Simulation summary

tetragonal Ta$_{2}$MoZn$_{2}$ (#127) / DFT-PBEsol / V/N: 15.4 Å³/atom